DFT results

Q: What does r2SCAN+rVV10 give for an O atom (bonded to H and C; donating an H bond to O) of intact adsorbed acetylacetone (enol) on bare Si(111), with adatoms and rest atoms (2×2) (adsorbed at an areal density of 0.65/nm²) (remark: the real surface's full reconstruction is left out; at best metastable, as a reacted form is lower)?
A: The r(O-H) is 0.97 Å, the r(O-C) is 1.42 Å, the H···A contact length of the donated hydrogen bond (A = O) is 1.95 Å and the Δz above the uppermost heavy atom of the adsorbate-free surface is 1.3 Å.

Task: estimate the r2SCAN+rVV10 result for a surface O atom (bonded to H and 3 Zn; donating an H bond to O; 1.7 Å below the adsorbate-free surface's top heavy atom) beside the adsorbed product of the step O-H* + TiCl4 → O-TiCl3* + HCl on hydroxylated hexagonal (wurtzite) ZnO(10-10) with terminal OH at 3.0, bridging OH at 3.0 and H2O at 3.0 per nm² (adsorbed at an areal density of 0.75/nm²) (remark: the product may have lower forms).
Answer: r(O-H) 0.98 Å, O-Zn bond length (min) 1.99 Å, longest O–Zn bond length 2.02 Å and H···A contact length of the donated hydrogen bond (A = O) 1.86 Å